1. rubidium cadmium zinc oxide Rb2CdZn2O4 (No. 12): r2SCAN me* (DOS) 0.34 m₀, conduction band effective density of states Nc at 300 K 5e+18 per cm³, E_CB2 − E_CB1 2.78 eV, hole effective mass 2.1 m₀, density of states effective mass of holes 6.2 m₀, effective density of states for holes at T = 300 K 3.9e+20 per cm³
2. MgRh6GeAs3 (No. 187): r2SCAN real permittivity ε′ at 633 nm 4.4, imaginary relative permittivity (2nk) at 633 nm 19
3. strontium platinum silicide Sr2Pt3Si5 (No. 72): r2SCAN second-order elastic constant C11 212 GPa, second-order elastic constant C12 85.8 GPa, second-order elastic constant C13 83.8 GPa, second-order elastic constant C22 171 GPa, second-order elastic constant C23 90.2 GPa, second-order elastic constant C33 176 GPa
4. FrSeF6 (No. 166): r2SCAN volume 19.3 Å³/atom
5. Zr3Ru3Ge2Si (P-62m): r2SCAN L* (CIELAB colour) 77, CIE 1976 a* coordinate 2, CIELAB b* (+ yellow, − blue) 0.00, metric chroma C*ab 2
6. CuS2O6F2 (No. 2): r2SCAN+U+rVV10 Curie–Weiss temperature -1.0 K
7. yttrium platinum copper germanide Y2Pt4CuGe3 (No. 115): r2SCAN volume 18.1 Å³/atom
8. Hf4SiN2 (No. 63): r2SCAN electric field gradient Vzz at Si -2.14 ×10²¹ V/m², asymmetry parameter of the electric field gradient at Si 0.90, electric field gradient Vzz at N -1.80 ×10²¹ V/m², asymmetry parameter of the electric field gradient at N 0.75, absolute value of eQV_zz/h at the nitrogen nucleus 0.888 MHz, highest zero-field quadrupole resonance frequency of the N nuclei 0.833 MHz
9. Y-Nb-Mn compound YNb2Mn9 (No. 12): r2SCAN volume 15.7 Å³/atom
10. Mg14NbSn (Amm2): r2SCAN PDOS(EF) of niobium 4d orbitals per eV per atom of Nb 1.15, PDOS(EF) of tin 5s orbitals per eV per atom of Sn 0.030, PDOS(EF) of tin 5p orbitals per eV per atom of Sn 0.27
11. ZnCrO4 (C2/m): r2SCAN shifted to the HSE06 gap energy at which direct absorption first reaches 1 per micrometre 3.72 eV, calculated onset energy in excess of the band gap Eg 0.13 eV, energy at which direct absorption first reaches 10 per micrometre 3.89 eV, direct absorption coefficient at 589 nm 0.00 per μm, ideal solar cell efficiency for a 0.5 μm thick absorber with direct absorption only 0.6 %
12. Ho-Rh-In compound Ho4RhIn (No. 216): r2SCAN ε″ (interband, 0.5 eV) 84, ε″ (interband, 0.75 eV) 47, ε″ (interband, 1 eV) 39, ε″ (interband, 1.25 eV) 33, ε″ (interband, 1.5 eV) 24, ε″ (interband, 2 eV) 14
13. bismuth rhodium telluride BiRhTe (No. 198): r2SCAN effective mass of electrons 1.20 m₀
14. Zr-Au-In compound ZrAu6In (No. 12): r2SCAN electronic DOS at the Fermi energy 0.23 per eV per atom
15. Sr-Rh compound Sr2Rh3 (No. 64): r2SCAN L* (CIELAB colour) 79, CIE 1976 a* coordinate -1, CIELAB b* (+ yellow, − blue) 1, metric chroma C*ab 2
16. strontium magnesium ruthenium oxide Sr10MgRu4O20 (No. 87): r2SCAN effective mass of holes in the a–b plane 5.9 m₀, effective mass of holes in the c direction 43 m₀
17. V2CrPt8 (C2/m): r2SCAN electronic DOS at the Fermi energy 0.83 per eV per atom
18. Tb-Ni-In compound Tb2Ni2In (No. 127): r2SCAN ε″ (interband, 0.5 eV) 82, ε″ (interband, 0.75 eV) 59, ε″ (interband, 1 eV) 34, ε″ (interband, 1.25 eV) 29, ε″ (interband, 1.5 eV) 23, ε″ (interband, 2 eV) 18
19. Hf-Ta-Pd compound HfTa2Pd9 (No. 139): r2SCAN L* (CIELAB colour) 77, CIE 1976 a* coordinate 2, CIELAB b* (+ yellow, − blue) -3, metric chroma C*ab 3
20. NiRhBi2 (P-3m1): r2SCAN real permittivity ε′ at 633 nm -6.7, imaginary relative permittivity (2nk) at 633 nm 15
21. Rh-Ni-Al compound Rh2NiAl (No. 123): r2SCAN + SOC mL(Ni) with spins along the c direction 0.063 μB, local orbital moment on Ni for spin quantisation along the a axis 0.079 μB
22. Sr-Pd-Pt compound Sr4PdPt (No. 141): r2SCAN real permittivity ε′ at 633 nm -12, imaginary relative permittivity (2nk) at 633 nm 13
23. Y-Pd-Au compound YPd4Au5 (No. 12): r2SCAN average QTAIM charge of Y 1.84 e, average QTAIM charge of Pd -0.11 e, average QTAIM charge of Au -0.28 e
24. sodium manganese chromium selenide Na3Mn2CrSe6 (No. 12): r2SCAN free-carrier plasma frequency 1.45 eV, RMS Fermi velocity 2.38 ×10⁵ m/s, product of resistivity and mean free path 59.4 ×10⁻¹⁶ Ω m², minimum unscreened plasma frequency 1.10 eV, plasma frequency along the direction where it is highest 1.61 eV, resistivity scaling figure of merit ρλ for the best axis 50.0 ×10⁻¹⁶ Ω m²